First-principles data

| Compound | Case | Theory | Remark | Result |
|---|---|---|---|---|
| 5-layer stack of BN in Ab Bc Ab Ba Cb stacking | anion positions in capital letters, lowest atomic plane first | optB86b-vdW | not checked against measurements | fixed lattice constant (a = a_monolayer) 2.510 angstrom; interlayer binding energy per unit area per interface 25.48 meV/Å^2; electrostatic potential difference (vacuum above minus vacuum below) -147.5 mV; P_2D (out of plane, positive upward) -1.306 pC/m |
| 5-layer WSe2 with AbA BcB AbA BaB AbA stacking | anion positions in capital letters, lowest atomic plane first | rev-vdW-DF2 | not checked against measurements | fixed lattice constant (a = a_monolayer) 3.299 angstrom; interlayer binding energy per unit area per interface 22.79 meV/Å^2; electrostatic potential difference (vacuum above minus vacuum below) 0.0 mV; P_2D (out of plane, positive upward) 0.000 pC/m |
| stack of α-In2Se3 (fourfold side up), α-In2Se3 (fourfold side down) and α-In2Se3 (fourfold side down) (bottom to top) in AcBbA CbBaC AbBcA stacking | anion positions in capital letters, lowest atomic plane first | optB86b-vdW | not checked against measurements | fixed lattice constant (a = a_monolayer) 4.047 angstrom |
| 5-layer stack of MoS2 in AbA CaC BcB CaC AcA stacking | anion positions in capital letters, lowest atomic plane first | r2SCAN+rVV10 | - | fixed lattice constant (a = a_monolayer) 3.171 angstrom |
| 4-layer WS2 with AbA BcB CaC AcA stacking | anion positions in capital letters, lowest atomic plane first | r2SCAN+rVV10 | - | fixed lattice constant (a = a_monolayer) 3.173 angstrom |
| antiparallel bilayer of MoSe2 sliding from AbA BaB to AbA CbC stacking | anion positions in capital letters, lowest atomic plane first | DFT (LDA) | not checked against measurements | fixed lattice constant (a = a_monolayer) 3.244 angstrom; barrier to in-plane interlayer translation out of AbA BaB stacking 37.47 meV per unit cell; interlayer sliding barrier per unit area starting from the AbA BaB configuration 4.111 meV/Å^2; sliding energy barrier from AbA CbC stacking 3.00 meV per unit cell; peak shear stress between the layers on leaving the AbA BaB registry 825 MPa |